{"formula": "orthorhombic Ba₂CO₄", "sg": "Pnma, no. 62", "xc": "DFT (r2SCAN)", "shear modulus [GPa]": 43, "Young's modulus [GPa]": 112}